Formula & Symmetry & Case & Theory & Remark & Result \\
\hline
delafossite AgInO2 & R-3m & +0.5% biaxial strain in the (0001) plane & PET-MAD-S 1.6 (machine-learned potential) & - & E_strain 0.452 meV/atom; average in-plane stress (tensile positive) 0.967 GPa \\
BaPb2Sn3O9 & P4/mmm, tetragonal & under uniaxial strain of +4.5% in the [110] direction & SevenNet-l3i5 (machine-learned potential) & - & E_strain 17.48 meV/atom; uniaxial normal stress (compression negative) 8.660 GPa \\
pyrite-type PdSe2 & - & -0.8% biaxial strain parallel to (111) & PET-MAD-S 1.6 (machine-learned potential) & - & E_strain 0.834 meV/atom; average in-plane stress (tensile positive) -0.822 GPa \\
NbMo3Se8 & Pmm2, orthorhombic & under uniaxial strain of +3% in the [001] direction & r2SCAN+D3(BJ) & - & E_strain 8.870 meV/atom; uniaxial normal stress (compression negative) 4.609 GPa \\
TaVSi4 & P2, monoclinic & +3% biaxial strain parallel to (001) & LDA & doubtful & E_strain 33.28 meV/atom \\
ordered VW0.5Mo0.5S4 & P-6m2, hexagonal & +0.75% biaxial strain parallel to (0001) & LDA & doubtful & E_strain 1.739 meV/atom; average in-plane stress (tensile positive) 2.124 GPa \\
MgZnAl4O8 & F-43m & +3.6% biaxial strain in the (001) plane & rigid-ion Morse (force field) & - & E_strain 14.57 meV/atom; average in-plane stress (tensile positive) 6.643 GPa \\
ordered ScTa0.5Nb0.5N2 & P3m1, trigonal & +2.4% biaxial strain parallel to (11-20) & PBE & doubtful & E_strain 20.68 meV/atom \\